Computed values

At the HSE06 on r2SCAN geometries level, an O atom (bonded to 2 Ga and 1 Zn; 3.47 Å from the defect) at an O vacancy (charge 0; the missing O was bonded to 2 Ga and 2 Zn; nearest metals Zn at 1.7 Å, Ga at 1.8 Å, Ga at 1.8 Å, Zn at 2.6 Å and Zn at 3.1 Å) in a-GaZnO (Ga:Zn = 1:1) (remark: such values missed their lab check; a learned potential made the glass) shows a C_Q(¹⁷O) of 6.21 MHz. According to HSE06 on r2SCAN geometries, an O atom (bonded to 1 In, 1 Ga and 2 Zn; 3.64 Å from the defect) at interstitial H (charge -1; as H on metal; nearest metals Ga at 1.7 Å, Ga at 1.8 Å, In at 2.7 Å, Zn at 3.0 Å and Ga at 3.3 Å) in amorphous In-Ga-Zn oxide (In:Ga:Zn = 2:1:2) (remark: such values missed their lab check; a learned potential made the glass; usually not the lowest form at this charge) has a C_Q(¹⁷O) of 2.50 MHz. At the HSE06 on r2SCAN geometries level, an O atom (bonded to 1 In and 3 Zn; 3.25 Å from the defect) at interstitial H (charge +1; as a hydroxyl; nearest metals Ga at 2.4 Å, Zn at 2.5 Å, Zn at 2.7 Å, Zn at 2.8 Å and Ga at 2.9 Å) in InGaZnO4 (amorphous) (remark: such values missed their lab check; a learned potential made the glass; includes a lasting rearrangement of the glass) shows a C_Q(¹⁷O) of 1.77 MHz. At the LAK on r2SCAN geometries level, an O atom (bonded to 4 In and 1 Zn; 3.47 Å from the defect) at an O vacancy holding one H (charge -1; as H on metal; the missing O was bonded to 3 In; nearest metals In at 1.9 Å, In at 2.0 Å, In at 2.4 Å, In at 2.7 Å and Zn at 4.0 Å) in a-InZnO (In:Zn = 5:1) (remark: such values missed their lab check; a learned potential made the glass; the structure isn't a minimum in HSE06; it may ionize in a larger cell; metals trap two of the electrons, and in HSE06 such forms are almost never as stable as charge +1; the sign means little, as η is near 1) shows a C_Q(¹⁷O) of 1.29 MHz. According to LAK on r2SCAN geometries, an O atom (bonded to 3 In; 3.75 Å from the defect) at interstitial H (charge -1; as H on metal; nearest metals In at 1.8 Å, In at 1.9 Å, In at 2.8 Å, In at 2.9 Å and In at 3.5 Å) in In2O3 (amorphous) (remark: such values missed their lab check; a learned potential made the glass; usually not the lowest form at this charge) has a C_Q(¹⁷O) of 4.17 MHz. According to LAK on r2SCAN geometries, an O atom (bonded to 1 In and 3 Zn at 1.93 to 2.24 Å) in a-InGaZnO (In:Ga:Zn = 5:1:6) (undefected host, quenched structure no. 3) (remark: such values missed their lab check; a learned potential made the glass) has a C_Q(¹⁷O) of -1.89 MHz. According to LAK on r2SCAN geometries, an O atom (bonded to 1 In and 3 Zn; 3.40 Å from the defect) at an O vacancy holding one H (charge +1; as H on metal; the missing O was bonded to 2 In and 1 Zn; nearest metals Zn at 1.8 Å, In at 2.1 Å, Zn at 2.7 Å, In at 2.7 Å and Zn at 2.9 Å) in a-InZnO (In:Zn = 1:3) (remark: such values missed their lab check; a learned potential made the glass; includes a lasting rearrangement of the glass) has a C_Q(¹⁷O) of 3.02 MHz. At the LAK on r2SCAN geometries level, an O atom (bonded to 1 In, 1 Ga and 2 Zn at 1.85 to 2.20 Å) in a-InGaZnO (In:Ga:Zn = 2:1:1) (undefected host, quenched structure no. 3) (remark: such values missed their lab check; a learned potential made the glass) shows a C_Q(¹⁷O) of 2.78 MHz. At the HSE06 on r2SCAN geometries level, an O atom (bonded to 1 In, 1 Ga and 1 Zn; 3.63 Å from the defect) at an O vacancy holding one H (charge +1; as H on metal; the missing O was bonded to 3 Ga and 1 Zn; nearest metals Ga at 1.8 Å, Ga at 2.2 Å, Ga at 2.3 Å, Zn at 2.3 Å and Ga at 2.9 Å) in a-InGaZnO (In:Ga:Zn = 1:3:2) (remark: such values missed their lab check; a learned potential made the glass) shows a C_Q(¹⁷O) of 3.48 MHz. At the DFT (r2SCAN) level, an O atom (bonded to 3 In; 3.80 Å from the defect) at an O vacancy holding two H (charge 0; as two H on metals; the missing O was bonded to 4 In; nearest metals In at 2.1 Å, In at 2.2 Å, In at 2.2 Å, In at 2.3 Å and Zn at 3.5 Å) in a-InZnO (In:Zn = 1:1) (remark: such values missed their lab check; a learned potential made the glass) shows a C_Q(¹⁷O) of 4.35 MHz and an EFG asymmetry parameter η of 0.57. According to DFT (r2SCAN), an O atom (bonded to 3 In; 3.39 Å from the defect) at an O vacancy (charge +2; the missing O was bonded to 4 In; nearest metals In at 2.1 Å, In at 2.4 Å, In at 2.6 Å, In at 2.6 Å and Zn at 3.4 Å) in a-InGaZnO (In:Ga:Zn = 10:1:1) (remark: such values missed their lab check; a learned potential made the glass) has a C_Q(¹⁷O) of 4.48 MHz and an EFG asymmetry parameter η of 0.43. At the LAK on r2SCAN geometries level, an O atom (bonded to 1 Ga and 2 Zn; to 1 In, 1 Ga and 2 Zn without the defect; 2.91 Å from the defect) at interstitial H (charge -1; as H on metal; nearest metals Zn at 1.6 Å, Zn at 1.6 Å, In at 2.7 Å, Zn at 3.1 Å and Zn at 3.2 Å) in a-InGaZnO (In:Ga:Zn = 1:3:6) (remark: such values missed their lab check; a learned potential made the glass; usually not the lowest form at this charge; includes a lasting rearrangement of the glass) shows a C_Q(¹⁷O) of 3.42 MHz. At the LAK on r2SCAN geometries level, an O atom (bonded to 4 In; 3.85 Å from the defect) at an O vacancy (charge +2; the missing O was bonded to 2 In and 2 Ga; nearest metals In at 2.2 Å, Ga at 2.4 Å, In at 2.5 Å, Ga at 2.6 Å and Ga at 3.4 Å) in a-InGaO (In:Ga = 3:1) (remark: such values missed their lab check; a learned potential made the glass; includes a lasting rearrangement of the glass) shows a C_Q(¹⁷O) of -1.34 MHz. At the DFT (r2SCAN) level, an O atom (bonded to 1 In and 2 Ga; to 2 In and 2 Ga without the defect; 2.44 Å from the defect) at an O vacancy holding two H (charge +2; as one H on metal and a hydroxyl; the missing O was bonded to 1 In and 3 Ga; nearest metals Ga at 1.9 Å, Ga at 2.2 Å, Ga at 2.3 Å, In at 2.5 Å and Ga at 3.6 Å) in a-InGaO (In:Ga = 1:5) (remark: such values missed their lab check; a learned potential made the glass) shows a C_Q(¹⁷O) of 3.32 MHz and an EFG asymmetry parameter η of 0.54. According to HSE06 on r2SCAN geometries, an O atom (bonded to 3 In and 1 Ga; 3.74 Å from the defect) at an O vacancy holding one H (charge -1; as H on metal; the missing O was bonded to 2 In and 2 Zn; nearest metals Zn at 1.8 Å, Zn at 1.9 Å, In at 2.1 Å, In at 2.5 Å and Zn at 3.6 Å) in a-InGaZnO (In:Ga:Zn = 4:2:3) (remark: such values missed their lab check; a learned potential made the glass; it may ionize in a larger cell; metals trap two of the electrons, and in HSE06 such forms are almost never as stable as charge +1) has a C_Q(¹⁷O) of 1.86 MHz. At the LAK on r2SCAN geometries level, an O atom (bonded to 1 In and 2 Ga at 1.82 to 2.11 Å) in a-InGaZnO (In:Ga:Zn = 2:2:1) (undefected host, quenched structure no. 2) (remark: such values missed their lab check; a learned potential made the glass) shows a C_Q(¹⁷O) of 4.40 MHz. According to LAK on r2SCAN geometries, an O atom (bonded to 3 Ga; 3.66 Å from the defect) at interstitial H (charge -1; as a hydroxyl; nearest metals Ga at 2.4 Å, Ga at 2.5 Å, Ga at 2.5 Å, Ga at 2.6 Å and Ga at 2.7 Å) in amorphous Ga2O3 (remark: such values missed their lab check; a learned potential made the glass; metals trap two of the electrons, and in HSE06 such forms are almost never as stable as charge +1; includes a lasting rearrangement of the glass) has a C_Q(¹⁷O) of 5.78 MHz. According to DFT (r2SCAN), an O atom (bonded to 1 Ga and 3 Zn; 3.99 Å from the defect) at an O vacancy holding one H (charge +1; as H on metal; the missing O was bonded to 2 Ga and 2 Zn; nearest metals Ga at 1.8 Å, Zn at 2.1 Å, Ga at 2.4 Å, Zn at 2.6 Å and Ga at 3.4 Å) in a-GaZnO (Ga:Zn = 2:1) (remark: such values missed their lab check; a learned potential made the glass) has a C_Q(¹⁷O) of -4.21 MHz and an EFG asymmetry parameter η of 0.55. According to HSE06 on r2SCAN geometries, an O atom (neighbours Ga at 1.84 Å (which has 4 O), Zn at 1.90 Å (3 O), Zn at 1.93 Å (4 O); 2.49 Å from the defect) at an O vacancy holding one H (charge +1; as H on metal; the missing O was bonded to 1 Ga and 3 Zn; nearest metals Zn at 1.5 Å, Zn at 2.1 Å, Zn at 2.1 Å, Ga at 2.4 Å and Zn at 3.4 Å) in a-GaZnO (Ga:Zn = 1:5) (remark: such values missed their lab check; a learned potential made the glass) has a C_Q(¹⁷O) of 4.65 MHz and an EFG asymmetry parameter η of 0.23. At the DFT (r2SCAN) level, an O atom (bonded to 2 Ga and 1 Zn; 3.01 Å from the defect) at interstitial H (charge -1; as a hydroxyl; nearest metals Ga at 2.5 Å, Ga at 2.6 Å, Ga at 2.6 Å, Ga at 2.6 Å and In at 2.6 Å) in a-InGaZnO (In:Ga:Zn = 1:2:1) (remark: such values missed their lab check; a learned potential made the glass; metals trap two of the electrons, and in HSE06 such forms are almost never as stable as charge +1) shows a C_Q(¹⁷O) of 4.58 MHz and an EFG asymmetry parameter η of 0.76. According to DFT (r2SCAN), an O atom (bonded to 1 In, 1 Ga and 2 Zn at 1.87 to 2.60 Å) in a-InGaZnO (In:Ga:Zn = 1:1:2) (undefected host, quenched structure no. 2) (remark: such values missed their lab check; a learned potential made the glass) has a C_Q(¹⁷O) of 2.50 MHz and an EFG asymmetry parameter η of 0.78. According to LAK on r2SCAN geometries, an O atom (bonded to 1 In, 2 Ga and 1 Zn; 3.11 Å from the defect) at an O vacancy (charge +2; the missing O was bonded to 2 In and 1 Ga; nearest metals In at 2.2 Å, In at 2.5 Å, Ga at 3.0 Å, Ga at 3.1 Å and In at 3.3 Å) in a-InGaZnO (In:Ga:Zn = 3:1:2) (remark: such values missed their lab check; a learned potential made the glass; includes a lasting rearrangement of the glass) has a C_Q(¹⁷O) of -3.67 MHz. At the HSE06 on r2SCAN geometries level, an O atom (bonded to 1 Ga and 3 Zn; 3.67 Å from the defect) at an O vacancy holding one H (charge -1; as H on metal; the missing O was bonded to 1 In and 3 Zn; nearest metals Ga at 1.5 Å, In at 1.8 Å, Zn at 2.5 Å, Zn at 2.6 Å and Zn at 3.3 Å) in a-InGaZnO (In:Ga:Zn = 1:1:4) (remark: such values missed their lab check; a learned potential made the glass; metals trap two of the electrons, and in HSE06 such forms are almost never as stable as charge +1) shows a C_Q(¹⁷O) of 4.17 MHz. According to LAK on r2SCAN geometries, an O atom (bonded to 2 In and 2 Ga; 2.44 Å from the defect) at an O vacancy holding two H (charge 0; as two H on metals; the missing O was bonded to 1 In and 3 Zn; nearest metals Zn at 1.9 Å, Zn at 2.1 Å, In at 2.1 Å, Zn at 2.8 Å and Zn at 3.3 Å) in a-InGaZnO (In:Ga:Zn = 3:1:1) (remark: such values missed their lab check; a learned potential made the glass) has a C_Q(¹⁷O) of 2.40 MHz. At the HSE06 on r2SCAN geometries level, an O atom (bonded to 2 Ga and 1 Zn; 2.01 Å from the defect) at interstitial H (charge +1; as a hydroxyl; nearest metals Zn at 2.3 Å, Ga at 2.4 Å, Ga at 2.8 Å, Zn at 3.0 Å and Zn at 3.1 Å) in a-GaZnO (Ga:Zn = 1:2) (remark: such values missed their lab check; a learned potential made the glass; includes a lasting rearrangement of the glass) shows a C_Q(¹⁷O) of 3.97 MHz.